Calculated properties

formula  system  method  remark  ΔE per adsorbed H2O with respect to the clean film (negative when adsorption is favored) [eV]
freestanding Hf0.5Zr0.5O2 membrane with (110) faces and 6 cation layers, derived from the tetragonal P42/nmc polymorph  cations ordered in alternating Hf and Zr planes, 1 H2O added to each face of the 26 Å² surface cell, Miller indices for a 3.6 × 3.6 × 5.2 Å cell  LDA on r²SCAN+rVV10 geometries  the same calculation in r2SCAN+rVV10 missed its lab check; the bare film is only metastable; it may have no barrier to the lower form; only metastable  -2.456